Calculated properties

At the DFT (r2SCAN) level, Li8 N2 Se1 (I4_1md) shows an ab-plane effective electron mass of 0.38 mₑ and an electron mass parallel to the c-axis of 0.37 mₑ.
At the DFT (r2SCAN) level, As1 Ge3 Ir4 La2 (P-4m2) shows a number of 4s electrons per germanium atom in filled states of 1.4, a centre of gravity of the occupied Ge 4s states with respect to the Fermi energy of -9.46 eV, a number of 4p electrons per germanium atom in filled states of 2.8, a centre of gravity of the occupied Ge 4p states with respect to the Fermi energy of -4.00 eV, a number of 4s electrons per arsenic atom in filled states of 1.5 and a centre of gravity of the occupied As 4s states with respect to the Fermi energy of -12.10 eV.
At the DFT (r2SCAN) level, intermetallic Y2CoPt3Ga4 (P-4m2) shows a nearest-neighbour bond length d(Co–Ga) of 2.45 Å, a nearest-neighbour bond length d(Pt–Ga) of 2.45 Å and a nearest-neighbour bond length d(Y–Ga) of 3.15 Å.
At the r2SCAN+rVV10 level, barium iridium silicide (Ba2IrSi) (R3m) shows a number of 5p electrons per barium atom in filled states of 6.0, a centre of gravity of the occupied Ba 5p states with respect to the Fermi energy of -13.97 eV, a number of 5d electrons per iridium atom in filled states of 8.4, a centre of gravity of the occupied Ir 5d states with respect to the Fermi energy of -2.70 eV, a number of 3p electrons per silicon atom in filled states of 3.3 and a centre of gravity of the occupied Si 3p states with respect to the Fermi energy of -3.03 eV.